Simulation summary

The (110) facet of cubic lead polonide (PbPo) [Fm-3m] (11.6 Å film) was studied in PBEsol, where its IP equals 4.4 eV.
A (100)-oriented film of Bi2 Ca1 F8 (about 8 Å thick (on the ordered crystal's own axes), with Cl for the outermost F) was studied in PBEsol, where its IP equals 5.3 eV.
Within HSE06, the (11-20) surface of ZnGeN2 [R3m] (6.4 Å film) is found to have an IP of 6.3 eV.
a (11-20)-oriented trigonal Al3 As3 In1 Sb1 surface [P3m1] (4.2 Å film) was studied in GAM, where its IP equals 5.3 eV.